{"compound": "β-dirubidium carbonate", "method": "HSE06", "calculated minimum direct band gap [eV]": 5.05}
{"compound": "TlPaO3", "space_group": "Pm-3m, no. 221", "method": "HSE06", "smallest HSE06 direct gap between the first and second conduction bands near the band edge (up to 5 eV) [eV]": 0.31}
{"compound": "ordered ZnSiSb0.5P1.5", "space_group": "C2, no. 5", "method": "HSE06 with spin-orbit coupling", "difference between the direct and fundamental band gaps (HSE06+SOC) [eV]": 0.00, "Eg(HSE06) − Eg(HSE06+SOC) [eV]": 0.05}
{"compound": "CaZn2Al2", "space_group": "I4/mmm, no. 139", "method": "r²SCAN+rVV10", "modulus of rigidity [GPa]": 43, "modulus of elasticity [GPa]": 108}
{"compound": "NdNiSnH", "space_group": "Pnma", "method": "r²SCAN+rVV10", "E_form [eV atom⁻¹]": -0.68}
{"compound": "Ba3In(BO3)3", "space_group": "R-3, no. 148", "method": "HSE06", "calculated band-gap energy [eV]": 5.46}
{"compound": "Ba7Pt5", "space_group": "C2/m, no. 12", "method": "r²SCAN+rVV10", "E_form [eV atom⁻¹]": -0.72}
{"compound": "HgZnSn2Sb4", "space_group": "I-4", "method": "r²SCAN+rVV10", "modulus of rigidity [GPa]": 23, "modulus of elasticity [GPa]": 60}